Computed values

SbN9 in R-3 by DFT (LDA) → harmonic mean of the directional hole effective masses 1.682 m_0
chalcopyrite AgGaTe2 by DFT (PBEsol) (remark: doubtful: the gap is so narrow that the bands may be inverted) → harmonic mean of the directional hole effective masses 0.076 m_0
C18H24N2O4 in P-1, at 1 GPa by PBEsol+D3(BJ) (remark: doubtful) → harmonic mean of the directional hole effective masses 1.621 m_0
In2AlGaSe6 in R3m, -1.5% uniaxial strain parallel to [11-20] by rev-vdW-DF2 → harmonic mean of the directional hole effective masses 0.654 m_0, strain energy 1.392 meV per atom, uniaxial tensile stress (negative in compression) -1.133 GPa